According to DFT-PBEsol, a Si substitutional on In in 2H-InAs (25% Si) has a theoretical gap between the highest occupied and lowest unoccupied levels of 0.000 eV.
According to B3LYP, a N substitutional on O (site 3 of 5) in TaNbO5 (No. 6) (20% N) (remark: doubtful: the moment doesn't fit the electron count, so bands are partly filled on this k-mesh) has a theoretical gap between the highest occupied and lowest unoccupied levels of 0.000 eV, a net spin magnetic moment per cell of 0.875 μB and a maximum site-projected spin moment of 0.520 μB.
At the DFT-PBEsol level, a neutral missing Ga atom (site 1 of 3) in Ga3B4As7 (No. 8) (42-atom cell) (remark: doubtful) shows a theoretical gap between the highest occupied and lowest unoccupied levels of 0.000 eV.
At the PBE+D4 level, InGaPAs (No. 8) shows a theoretical gap between the highest occupied and lowest unoccupied levels of 0.089 eV.
According to DFT (LDA), Zr2Sn2S7Se (No. 156) has a theoretical gap between the highest occupied and lowest unoccupied levels of 0.196 eV and a theoretical largest energy gap near the Fermi level of 0.220 eV.
At the vdW-DF2 level, the neutral O interstitial in C (No. 69) (48-atom cell) shows a theoretical gap between the highest occupied and lowest unoccupied levels of 0.000 eV.
At the rSCAN level, a neutral N interstitial in Ge3N4 (I-43d) (28-atom cell) shows a theoretical gap between the highest occupied and lowest unoccupied levels of 0.645 eV.
At the DFT-PBEsol level, In substituting for Ge in MgGeO3 (C2/m) (16.7% In) shows a theoretical gap between the highest occupied and lowest unoccupied levels of 0.000 eV.